- KGaPH [P3m1, no. 156]: r2SCAN with the gap of HSE06, with independent particles max. principal RI (λ = 1550 nm) 2.54